Calculated properties

According to PBEsol, Th3As2Se (Immm, #71) has an E_form of -1.47 eV atom⁻¹.

At the r²SCAN, Reuss's bound at 300 K level, CaY2Al6 (I41/amd) shows a Reuss bulk modulus KR at 300 K (r2SCAN) of 73.2 GPa.

In experiments on HgSe (sphalerite, F-43m), the formation enthalpy is -58.6 kJ/mol, or -0.304 eV/atom. At the r2SCAN level, cinnabar-type HgSe (P3121) shows an E_form of -0.26 eV atom⁻¹.

At the r2SCAN level, Cd5Sn3Ge2N10 (I-4, #82) shows a shear modulus G of 58 GPa and a Young modulus of 153 GPa.

According to r2SCAN, Sc2TiTa2N5 (R-3m, #166) has a bulk elastic modulus of 285 GPa.

According to r²SCAN+U+rVV10, the CuMg(OH)4(101) surface (C2/c, #15) has a valence band maximum below the vacuum level of 5.50 eV.

According to PBEsol, W3MoN6 (P6_3/mcm, #193) has a shear modulus G of 200 GPa and a Young modulus of 483 GPa.

At the r2SCAN level, the Pt8GeB3(10-10) surface (P-3m1, #164) shows a γ_surf of 0.90 J/m2.